Computed values

compound & symmetry & system & theory & result \\
\hline
NbVP & No. 189 & - & HSE06 & calculated band gap 0.0 eV \\
BaS$_{3}$ (barium trisulfide) & No. 41 & uniaxial strain ε = +2.4% along [010] & r²SCAN & strain energy 1.422 meV/atom; uniaxial stress (+ tensile, − compressive) 0.702 GPa \\
HfRh$_{4}$Zn$_{2}$Ga & No. 123 & - & HSE06 & calculated band gap 0.0 eV \\
LuAl$_{2}$Si$_{2}$ & No. 164 & (0001) in-plane biaxial strain of -0.8% & PBEsol+D3 & DOS within ~0.2 eV of E$_{F}$ 0.296 states/eV per atom; strain energy 1.365 meV/atom; ⟨σ$_{∥}$⟩ (tension positive) -1.325 GPa \\